Computed values

PBEsol gives Hg3ZnSTe3 in Pmm2 a R at 589 nm of 37.87 %, a refractive index at 589 nm of 3.407, an extinction coefficient at 589 nm of 1.585, a refractive index at 193 nm of 1.403 and an extinction coefficient at 193 nm of 2.224.
r²SCAN predicts that Ti2PSb in P63/mmc (+2% uniaxial strain along [11-20], other dimensions held) has a R at 589 nm of 42.77 %, a refractive index at 589 nm of 3.324, an extinction coefficient at 589 nm of 2.130, a refractive index at 193 nm of 1.704 and an extinction coefficient at 193 nm of 2.394.
r²SCAN gives Nb3W4Mo in P4/mmm a R at 589 nm of 56.95 %, a refractive index at 193 nm of 1.041 and an extinction coefficient at 193 nm of 3.331.
mTASK gives RbGeO in I4/mmm a R at 589 nm of 74.03 %, a refractive index at 589 nm of 0.822, an extinction coefficient at 589 nm of 3.057, a refractive index at 193 nm of 1.725 and an extinction coefficient at 193 nm of 0.447.